## thermal ALD of Mo on Mo(110) from MoO2(acac)2, then O2, then H2, doses: 10 Pa for 2 s then 100 Pa for 10 s then 100 Pa for 10 s, with 5 s purges, acac: acetylacetonate
a mean-field microkinetic model on optB88-vdW//rev-vdW-DF2 (worse than guessing on published processes) results
remark: this model missed its lab check; the model has no sink for the precursor's carbon, so any that stays limits growth; saturation is unsure, as dense layers rebuild the surface; no growth of Mo, with solid MoO2 favoured; that may be false, as this functional puts deposition too far uphill
net growth per cycle (GPC) of Mo at 100 °C: 0.00 atoms/nm²
net growth per cycle (GPC) of Mo at 200 °C: 0.00 atoms/nm²
net growth per cycle (GPC) of Mo at 300 °C: 0.00 atoms/nm²
net growth per cycle (GPC) of Mo at 400 °C: 0.00 atoms/nm²